Computed values

formula	symmetry	method	remark	formation energy per atom [eV/atom]
Ge4SSe2Te	Pm	LAK	doubtful: it includes the strain energy of another functional's geometry	-0.07
Mo2Nb4C3N3	P3m1	vdW-DF	-	-0.74
Fe₄CoNi₂	R3̄m	SCAN	doubtful: it includes the strain energy of another functional's geometry	-0.10
Al₅C₃As	P6₃mc	PET-MAD-S 1.6 (machine-learned potential)	-	-0.18
LiCu₇O₄	P2/m	DFT-r2SCAN	doubtful: it includes the strain energy of another functional's geometry	-0.68
InBSb₂	P3m1	MS2	doubtful: it includes the strain energy of another functional's geometry	0.45
Pt2IrAg	C2/m	DFT-PBEsol	-	0.19
Rb₂O₆IBr	Cm	LAK	doubtful: it includes the strain energy of another functional's geometry	-1.01